[DFT (LDA)] HgCN2 (R-3m), on the lattice of CdCN2: theoretical lowest direct bandgap = 1.323 eV
[DFT-HSE06] Ag6N2O6SeS (R3): formation energy per atom = -0.21 eV atom⁻¹
[PET-OMat-S (machine-learned potential)] YInSSe (R3m): stiffness matrix element C44 = 8.01 GPa, polycrystalline Poisson's ratio ν (Hill average) = 0.279, isotropic aggregate VP = 3.148 km s⁻¹, isotropic aggregate VS = 1.742 km s⁻¹, Debye temperature from elastic constants = 190.4 K
[WC] BaHfAs2 (P63/mmc): formation energy per atom = -1.08 eV atom⁻¹
[SCAN] Na2BaSiS4 (I-42m): formation energy per atom = -1.55 eV atom⁻¹
[DFT-PBEsol] Ag3NbSe4 (P-43m): hole eff. mass (directional harmonic avg.) = 0.593 m_e, Voigt–Reuss–Hill shear modulus = 12.59 GPa, Hill-averaged Young's modulus = 32.56 GPa, stiffness matrix element C11 = 55.60 GPa, stiffness matrix element C12 = 11.52 GPa
[DFT-HSE06] BeZn3Te4 (P-4m2), +2.4% biaxial strain in the (100) plane: theoretical bandgap = 2.27 eV
[DFT-HSE06] CsLiGeF6 (P312), -3% biaxial strain in the (0001) plane: strain component in the direction normal to (0001) = 1.845 %
[DFT-PBEsol] stannite-type Cu2ZnSnSe4, -0.8% uniaxial strain along [110]: a-axis lattice constant = 5.639 angstrom, cell parameter along the c axis = 11.37 angstrom, mass density = 5.763 g/cm^3, nearest-neighbor distance averaged over all atoms = 2.415 angstrom, shortest Sn–neighbor distance in the first coordination shell = 2.589 angstrom, maximum first-shell bond length around tin = 2.593 angstrom [lab value: unstrained Cu2ZnSnSe4 (stannite, I-42m): a = 5.681, c = 11.34 Å (300 K), density 5.67 g/cm³ (298 K)]
[DFT-HSE06] Zr3PtCu2Zn3 (P-62m): theoretical bandgap = 0.00 eV
[r2SCAN+SOC] Nb2VMoC4 (R3m): near-Fermi-level density of states (DOS, window half-width ≈ 0.2 eV) = 0.429 states/eV per atom
[r2SCANh] Be3Zn5S8 (P3m1): theoretical lowest direct bandgap = 4.045 eV